DFT results

According to HSE06+D3(BJ), Hf3S4SeTe (#156) has a calculated band gap of 0.00 eV.
At the DFT-PBEsol level, LiBaSbICl5 (P1) shows an electron effective mass of 0.71 m_e.
According to DFT-r2SCAN, CaInBr3 (#160) has an electron effective mass of 0.62 m_e.
According to PBEsol+DMFT, Zr3Co2Cu3 (P-62m) (-1.5% uniaxial strain along [0001]) has a largest local d moment surviving at long times in the paramagnet of 0.138 μB, a max. d-shell μ_inst of 1.410 μB and a quasi-particle mass in units of the bare band mass of 1.114.